{"formula": "V_O–2H complex near the a-SiO₂/β-Ga₂O₃(2̄01) interface", "case": "site 1.0 Å deep in the β-Ga₂O₃ layer from interface 1", "xc": "HSE06", "remark": "one site in one model; the passivant doesn't stay bonded at the defect; includes a wider rearrangement of the stack; not checked against measurements", "binding energy (positive if bound) relative to 2 separate atoms of interstitial H 5.9 Å into the amorphous SiO2 (Fermi level at the VBM of β-Ga2O3) [eV]": -0.15, "binding energy (positive if bound) relative to 2 separate atoms of interstitial H 5.9 Å into the amorphous SiO2 (Fermi level at mid-gap of β-Ga2O3) [eV]": -0.15}
{"formula": "(101̄0) α-quartz SiO₂ bearing 7.6 vicinal OH groups per nm²", "case": "etch step (*O)Si(OH)3 + H2O(g) → *OH + Si(OH)4(g) (H2O breaking the last Si-O back bond; once the site has reacted with 2 H2O), cell area 1.31 nm²", "xc": "transition-state theory on HSE06-D3(BJ)//r²SCAN+rVV10 with a ωB97M-V cluster correction", "remark": "r2SCAN+rVV10 missed its lab check on barriers; the products lie above the transition state", "log10 of the rate of crossing the barrier in s⁻¹ (from the gas at 1 Torr, per free site, 250 °C)": -5.4, "log10 of the rate of crossing the barrier in s⁻¹ (from the gas at 1 Torr, per free site, 600 °C)": -2.3, "log10 of the rate constant of crossing the barrier in s⁻¹ (from the adsorbed state, 25 °C)": -11.4, "log10 of the rate constant of crossing the barrier in s⁻¹ (from the adsorbed state, 250 °C)": -0.7, "log10 of the rate constant of crossing the barrier in s⁻¹ (from the adsorbed state, 600 °C)": 4.9}
{"formula": "Mg and Ti co-doped wurtzite AlN (16.7% and 16.7% of cation sites, respectively)", "case": "(0001) film, -3% biaxial strain, Al₃₂Mg₈Ti₈N₄₈ SQS cell, homogeneous polarization switching via the h-BN-like structure", "xc": "HSE06 on r²SCAN+rVV10 geometries", "computed band gap (at the transition state) [eV]": 1.61}
{"formula": "GaP", "case": "Ag dopant on a Ga site, N↑ − N↓ equivalent to 3 μB at q = +1 and 2 μB at q = 0", "xc": "r2SCAN", "remark": "the spin is unsure; one charge would lose its carrier to a band; this method missed its lab check", "transition level above valence band (+1/0) [eV]": -0.09, "transition level below conduction band (+1/0) [eV]": 1.94}